Simulation summary

In₄Al₂P₃As₃ [P3m1] was studied in PBE, where its aggregate shear-wave velocity VS equals 2.664 km s⁻¹ and its θD from elastic constants equals 298.5 K.
SnSiGe2O8 [C2/c] was studied in rigid-ion Morse (force field), where its aggregate shear-wave velocity VS equals 4.902 km s⁻¹ and its θD from elastic constants equals 761.4 K.
Within PBEsol+D3, NaO3Cl [P21/m] is found to have an aggregate shear-wave velocity VS of 2.503 km s⁻¹ and a θD from elastic constants of 352.6 K. Measurements on NaO3Cl (P213) find a Debye temperature of 237 K (from elastic constants, ClO3 counted as one unit). Measurements on NaO3Cl (cubic, P213) find a transverse speed of sound of 2.337 km/s (298 K, Hill average of single-crystal constants, resonance).
PdNi [Imma] was studied in EAM (force field), where its aggregate shear-wave velocity VS equals 2.178 km s⁻¹ and its θD from elastic constants equals 308.9 K.